Simulation summary

Q: What does r²SCAN, against HSE06's band edges give for Ca substituting for Al in InAlP2 (space group I-42d)?
A: The ionisation energy of the Ca acceptor (EA − E_VBM) is 0.54 eV and the deepest defect level measured from the nearest band edge is 0.54 eV.